HfMo2N3 (C2/m), C2/m order with 33% unlike pairs | PW91 | D(E) averaged from about 0.4 eV below to about 0.4 eV above EF 0.346 states/eV per atom
rock-salt CaS (Fm-3m), +1.5% biaxial strain in the (001) plane | GGA-PBE | harmonic mean of the directional hole effective masses 0.512 mₑ | strain energy per atom 4.078 meV atom⁻¹ | mean in-plane stress σ∥ (positive = tensile) 1.884 GPa